Computed values

We ran PBEsol at r2SCAN's lattice on a Hf(La)-N(O) pair in hexagonal lanthanum oxide in #164 (charge +3, at a 4-fold site of O, C1 symmetry) and found that its N–O bond length at the defect is 1.359 angstrom.
We ran rev-vdW-DF2 on the reaction Rh(EtCp)(cod)* → Rh(cyclo[CH2CH2CHCHCH2CHCHCH])(EtCp)* + H* on Rh(111) precovered with 5.7 NH per nm² (1.57 nm² cell, cod: 1,5-cyclooctadiene) (remark: this method missed its lab check on clean surfaces' barriers; any barrier to entering the layer is left out) and found that its transition-state energy relative to the gas-phase reactant is 0.11 eV.
We ran HSE06 on r2SCAN geometries on a Ga atom (bonded to 4 O at 1.82 to 1.90 Å) in non-crystalline In–Ga–Zn oxide with [In]:[Ga]:[Zn] = 1:3:6 (defect-free, quenched sample 7) (remark: such values missed their lab check; a learned potential made the glass) and found that its gallium-71 quadrupolar coupling C_Q is 18.8 MHz.
We ran rev-vdW-DF2 on the reaction HfH(NH)F* → HfH(NH)* + F* on Hf/N-terminated HfN(100) (remark: this method puts whole depositions too far uphill) and found that its reaction energy E_rxn, non-interacting separate adsorbates is 0.47 eV.
When the reaction ScCp3* → Sc(cyclo[CCHCHCHCH])Cp2* + H* on Sc/Si-terminated ScSi(010) (axes c < a < b) is calculated with harmonic transition-state theory on rev-vdW-DF2 (remark: this method missed its lab check on barriers; an adsorbate's ring lies on the surface, and has nearly left its metal), the decadic logarithm of the forward rate coefficient in s⁻¹ at 200 °C is 10.2, the decadic logarithm of the forward rate coefficient in s⁻¹ at 300 °C is 10.7, the decadic logarithm of the forward rate coefficient in s⁻¹ at 400 °C is 11.0 and the common logarithm of the rate constant of the back reaction in s⁻¹ per site, at 300 °C and unit coverages is 2.9.
We ran HSE06 on interstitial O near the interface of SiO2 on the polar faces of GaN (6.2 Å into the amorphous SiO2 from interface 1, the Ga face, (0001), of GaN against SiO2, bonded to 1 O + 1 Si at charge +1, bonded to 1 Ga + 1 Si at charge -2) (remark: one site in one model; its depth differs with its charge; this method missed its lab check) and found that its thermodynamic charge-state transition energy (+1/0) from the valence band top of GaN is 0.01 eV, its distance below the GaN CBM of the Fermi level at which charge states +1 and 0 have equal formation energy is 3.20 eV, its (+1/0) charge transition level above the VBM of amorphous SiO2 is 1.08 eV, its depth of the (+1/0) defect level below the conduction band edge of amorphous SiO2 is 6.39 eV, its thermodynamic charge-state transition energy (0/-1) from the valence band top of GaN is 1.28 eV and its distance below the GaN CBM of the Fermi level at which charge states 0 and -1 have equal formation energy is 1.93 eV.
We ran r2SCAN+rVV10 on rev-vdW-DF2 geometries on an ordered monolayer of the phosphonic acid C8H19O3P (R-PO(OH)2 → RPO3H* + H*, R = octyl, H* on a surface anion) on clean alpha-Al2O3 (1-102) (4.11 molecules per nm², 1 per cell) (remark: this kind of calculation missed its lab check; such changes were mostly too negative) and found that its WF shift vs. uncoated substrate (flat-band vacuum-level step) is -1.12 eV.
When a surface Hf atom (bonded to 4 O and 2 F, and to S of the adsorbate; 1.0 Å below the adsorbate-free surface's top heavy atom) beside intact adsorbed EtSH on fluorinated (001)-oriented m-HfO2 slab with 7.6 bridge-bonded F atoms per nm² (coverage 0.95 per nm²) is calculated with r2SCAN ΔSCF on r2SCAN+rVV10 geometries (remark: its lab check passed, but had no case like this; one of several forms of this termination; the surface is metastable, as it has a lower form; its calibration, in a metal, may not carry over; less sure for a transition metal in a compound), the Hf 4f7/2 binding energy (referenced to the vacuum level of the adsorbate-free surface, calibrated to one measured line) is 22.54 eV.
We ran r2SCAN on r2SCAN+rVV10 geometries on the reaction Si-O + HCl → Si-Cl + H-O of one molecule with one Si-O bond in amorphous phase of Hf2Si2O5N2 (at one 1.67 Å bond picked as typical, with the attacked Si bonded to 2 O and 2 N, and the leaving O to 2 Si at an angle of 129° to the bond) (remark: the same calculation in r2SCAN+rVV10 missed its lab check on reaction energies; a learned potential made the glass; other bonds change too; the search is unsure in glasses with a metal) and found that its energy of the product minus that of the free molecule plus the empty glass is 1.19 eV.
When the aqueous reaction H2O2 + Si(OH)(GeH3)2(SiH3) → H2O + Si(OH)(GeH3)(SiH3)(OGeH3) (undissociated molecules at 1 mol/L in pure water, no explicit solvent) is calculated with ωB97M-V/C-PCM//B3LYP-D4 (remark: checked against only a few measurements), the reaction free energy at 25 °C is -442.2 kJ mol⁻¹.
We ran BEEF-vdW on rev-vdW-DF2 geometries on an ordered monolayer of the thiol C6H6S (R-SH → RS* + ½ H2, R = phenyl) on clean Al(111) (3.63 molecules per nm², 1 per cell) (remark: not checked against measurements; a thicker slab binds a little more weakly) and found that its grafting energy per molecule from the vapour onto the ungrafted surface (favourable when negative) is -1.17 eV.
We ran DLPNO-CCSD(T)/CBS//B3LYP-D4 plus ωB97M-V/SMD solvation on the cleavage of the Si–Si bond in the Si cluster model SiF3-SiH2F by aqueous HF2⁻ (3 further explicit waters, etchant at 1 mol/L, associative path) (remark: this method missed its lab check; the change with temperature is unreliable) and found that its log10 of the reaction rate per bond in 1/s from the Eyring equation at 80 °C with 1 M etchant is 3.0.
We ran rev-vdW-DF2 on CH3CH2I on C6H6-precovered Mo(110) (1.7 C6H6/nm²) (1.75 nm² cell) (remark: this method missed its lab check on clean surfaces; the clean surface's cell may differ in width) and found that its change in E_ads with respect to the pristine surface (positive = less strongly bound) is 0.11 eV.
When the etch step (*Ge)2GeBr2 + HF(g) → (*Ge)GeBr2F + *GeH (HF breaking the Ge-Ge back bond; once the site has reacted with 1 Br2) on Ge(111) with every top Ge atom bearing a single Br (1.25 nm² cell) is calculated with RPBE//r2SCAN+rVV10 (remark: r2SCAN+rVV10 missed its lab check on barriers; a barrierless path may exist; a higher saddle may lie on the way; an adsorbed atom starts beneath the surface; includes the strain of a crowded layer; other bonds change too; the path was followed in a higher electronic state; the saddle covers only a later part of the step), the activation energy from the initial state is 1.82 eV and the ETS − E_separated reactants is -0.94 eV.
We ran PBEsol on HSE06 geometries on a Ti(Si)-C(i) pair in 4H-silicon carbide in #186 (4H polytype, charge +1, spin 1/2, on the quasi-cubic site of Si, about Cs symmetry, nucleus: Si with 4 C at 1.78 to 1.86 Å, 2.79 Å from the atom with the most spin) (remark: this charge is never the stable one; the isotropic part lacks core polarization) and found that its ²⁹Si isotropic hf coupling (Axx + Ayy + Azz)/3 is -51.4 MHz and its anisotropic HF interaction constant b for ²⁹Si (defined by A∥ = a + 2b) is -10.9 MHz.
We ran RPBE//r2SCAN+rVV10 on the reaction In* + 3 F* + 3 H2O(g) → In vacancy + In(OH)3(g) + 3 HF(g) at a top In atom (originally bonded to 3 O and 3 F) on fluorinated bixbyite In2O3(111), with 3.4 F per nm² (1.78 nm² cell) (remark: r2SCAN+rVV10 missed its lab check on which materials etch) and found that its net reaction energy per atom removed is 4.77 eV.
When P on Si's site next to Y on Hf's site in HfSiO4 in I41/amd (in its lowest form at each charge) is calculated with HSE06 (remark: its two charges lie on unlike sites or axes; not checked against measurements), the (0/-2) charge transition level above the VBM is 6.00 eV, the dε(0/-2)/dP, referenced to the VBM is 24 meV/GPa and the pressure dependence of the (0/-2) level depth below EC, d(EC − ET)/dP is 1 meV/GPa.
We ran DD-r2SCAN on a F(N)-S(N) pair in wurtzite gallium nitride (net spin 1 μB at charge +2 and 0 μB at charge +1) (remark: one charge is never the lowest (negative U); the pair isn't bound at some charges; from an extrapolated curve; such barriers missed their lab check, and real ones can be far lower) and found that its classical barrier for electron capture at charge state +2 (configuration-coordinate diagram) is 0.19 eV.
We ran harmonic transition-state theory on rev-vdW-DF2 on splitting of CCHCCH(O)CH2CH2CC* into co-products CCCH2CH2CH(C)O* and CHC* on the (100) face of iridium (remark: this method missed its lab check on barriers) and found that its decadic logarithm of the forward rate coefficient in s⁻¹ at 200 °C is -1.2, its decadic logarithm of the forward rate coefficient in s⁻¹ at 300 °C is 1.3, its decadic logarithm of the forward rate coefficient in s⁻¹ at 400 °C is 3.2 and its common logarithm of the rate constant of the back reaction in s⁻¹ per site, at 300 °C and unit coverages is -0.2.
We ran TASK on interstitial Si near the interface of Si4O5N2 on Si(001) (4.4 Å into the amorphous Si4O5N2 from interface 1, bonded to 1 N + 1 O at charge +2, bonded to 1 H + 1 N + 1 O + 1 Si at charge 0) (remark: one site in one model; one charge is only metastable; the same calculation in HSE06 missed its lab check) and found that its +2/+1 CTL with respect to the VBM of Si is -0.56 eV.
We ran LC-ωPBE-D3(BJ)/SMD//B3LYP-D4 on the Si-N cleavage reaction in the SiN_x wet etch by aqueous H3PO4 (model cluster SiF3-NHSiH3) (no further explicit waters, etchant at 1 mol/L, associative path) (remark: this method missed its lab check; the change with temperature is unreliable; ωB97M-V's Si-N barriers are far below those from measured etch rates) and found that its log10 of the reaction rate per bond in 1/s from the Eyring equation at 80 °C with 1 M etchant is 6.8 and its log10 of the reaction rate per bond in 1/s from the Eyring equation at 160 °C with 1 M etchant is 6.6.
We ran rev-vdW-DF2 on the reaction (Cp)* → cyclo[CCHCHCHCH]* + H* on Al/Cu-terminated θ-CuAl2(101) and found that its C-H bond length in the transition state (breaking bond) is 1.80 angstrom, its magnitude of the imaginary frequency at the transition state in the rigid-slab approximation is 1024 cm^-1, its net QTAIM charge on the adsorbate in the transition state is -1.18 e and its zero-point energy contribution to the forward activation barrier is -0.18 eV.
When the band of the rock of NH2 bonded to two Si (one mode per cell) at the reacting site before the step N-MoF5* + NH3 → N-MoF4(NH2)* + HF (earlier: MoF6 binds at N-H and loses F as HF; one surface proton had also moved) on β-Si3N4(0001) covered with NH2 (6.0 nm⁻²) and NH (6.0 nm⁻²) (1.5 nm² cell) is calculated with PBEsol (remark: not checked against measurements; rough, from few k-points), the sum of the two in-plane components of the infrared intensity per cell is 34 km/mol.
We ran r2SCAN on r2SCAN+rVV10 geometries on the adsorbed product of the step S-H* + ZnEt2 → S-ZnEt* + C2H6 on zinc-blende ZnS(110) with a monolayer of H2S (one per top-layer Zn) that is one-third dissociated to SH and H (coverage 0.82 per nm²) (remark: the surface is metastable, as it has a lower form; the product may have lower forms) and found that its vacuum level (VL) shift due to the adsorbate, referenced to the adsorbate-free surface is 0.38 eV.
We ran HSE06 on r2SCAN geometries on an O atom (bonded to 2 In, 1 Ga and 1 Zn; 2.94 Å from the defect) at an O vacancy holding one H (charge -1; as H on metal; the missing O was bonded to 2 In and 2 Zn; nearest metals Zn at 1.7 Å, Zn at 1.9 Å, In at 2.4 Å, Zn at 2.5 Å and Ga at 3.2 Å) in non-crystalline In–Ga–Zn oxide with [In]:[Ga]:[Zn] = 3:1:1 (remark: such values missed their lab check; a learned potential made the glass; it may ionize in a larger cell; metals trap two of the electrons, and in HSE06 such forms are almost never as stable as charge +1; includes a lasting rearrangement of the glass) and found that its oxygen-17 quadrupolar coupling C_Q is 1.71 MHz.
When a Ga atom (bonded to 4 O; to 5 O without the defect; 2.64 Å from the defect) at interstitial H (charge +1; as a hydroxyl; nearest metals Ga at 2.4 Å, Ga at 2.6 Å, In at 2.8 Å, In at 3.1 Å and Zn at 3.3 Å) in a-InGaZnO4 at a low density of 5.24 g/cm³ is calculated with r2SCAN (remark: not checked against measurements; a learned potential made the glass; includes a lasting rearrangement of the glass; without the cell's charged background, about 0.2 eV higher per unit of positive charge; with the core hole its sign may differ), the Ga 1s BE shift (initial state only) vs. mean Ga BE of the defect-free film is -0.17 eV and the initial-state Ga 1s core-level binding energy shift relative to the same atom in the defect-free structure is 0.09 eV.
We ran RPBE//r2SCAN+rVV10 on the reaction ZnI* + Cl* + HI(g) → ZnI2* + HCl(g) at a top Zn atom (originally bonded to 4 Cl) on δ-ZnCl2 (100) slab (1.82 nm² cell) (remark: not checked against measurements) and found that its ligand-uptake reaction energy is -0.07 eV.
We ran RPBE//r2SCAN+rVV10 on the reaction O-H* + Fe(iPr-amd)2 → O-Fe(iPr-amd)* + HiPr-amd (first ligand exchange; iPr-amd = N,N'-diisopropylacetamidinato) on α-cristobalite SiO2(101) with single silanols (one OH per surface Si) at 4.9 per nm² (1.63 nm² cell) (remark: not checked against measurements) and found that its precursor-state adsorption energy before reaction (negative = bound) is 0.70 eV, its net reaction energy including product desorption, from separated reactants to separated products is 0.19 eV, its reaction energy ΔE, separated reactants → separated products, at the most favorable site found is 0.16 eV, its ΔE_rxn from the separated reactants to the adsorbed products, prior to desorption is 0.30 eV and its desorption energy E_des (gaseous product) is -0.11 eV.
When an ordered monolayer of the alcohol C8H18O (R-OH → RO* + H*, R = octyl, H* on a surface anion) on bare AlN(10-10) (2.59 molecules per nm², 2 per cell) is calculated with rev-vdW-DF2 (remark: this kind of calculation missed its lab check), the monolayer thickness d between the uppermost atoms of the uncoated substrate and of the molecules, neglecting H is 6.0 angstrom.
We ran LAK on r2SCAN geometries on an In atom (bonded to 4 O; to 5 O without the defect; 2.48 Å from the defect) at an O vacancy holding two H (charge +2; as one H on metal and a hydroxyl; the missing O was bonded to 4 In; nearest metals In at 2.1 Å, In at 2.3 Å, In at 2.5 Å, In at 2.6 Å and Ga at 3.3 Å) in amorphous In-Ga-Zn oxide (In:Ga:Zn = 4:1:1) (remark: such values missed their lab check, which had only other elements; a learned potential made the glass) and found that its ¹¹⁵In NMR quadrupolar coupling parameter C_Q is -271 MHz.
When W/Ru(0001) (single adatom, B step, triangular microfacet) is calculated with transition-state theory on RPBE with PBEsol's prefactor (remark: the same calculation in r2SCAN+rVV10 missed its lab check on barriers; the adatom is metastable, as it's lower once it enters or rearranges the surface), the edge-diffusion jump rate per path along the base of the step at 25 °C is 0.15 s⁻¹, the edge-diffusion jump rate per path along the base of the step at 100 °C is 62 s⁻¹, the edge-diffusion jump rate per path along the base of the step at 250 °C is 62000 s⁻¹ and the edge-diffusion jump rate per path along the base of the step at 400 °C is 2.8e+06 s⁻¹.
When a Si dangling bond (backed by two Si and one Ge, a centre of the Pb family) with Al in place of the Si near the interface of SiO2/Si0.75Ge0.25(001) strained to Si (0.9 Å into the Si0.75Ge0.25 from interface 1) is calculated with HSE06 (remark: one site in one model; a hybrid's energy for a metal is a doubtful reference; not checked against measurements), the passivation reaction energy (negative if exothermic) exchanging atoms with fcc Al and Si (Fermi level at mid-gap of Si0.75Ge0.25) is -0.07 eV.